DFT results

## beta-SiC, Ag dopant on a C site
DFT (r2SCAN) results
remark: this charge state isn't settled
shortest Ag–Si separation, defect charge 0: 2.30 Å
Δr(Ag) from the lattice site, q = 0: 0.43 Å